DFT results

According to r2SCAN, monoclinic Mg₅CdS₆ (010) (C2/m) (11.1 Å thick) has an electron affinity of 3.12 eV.